{"compound": "AlGa₃PN₃", "space_group": "Pm, monoclinic", "method": "DFT-LDA", "remark": "doubtful: it includes the strain energy of another functional's geometry", "energy relative to the composition-weighted average of Ga₃AlP₄ and Ga₃AlN₄ in their Pm forms [meV per atom]": 170.7}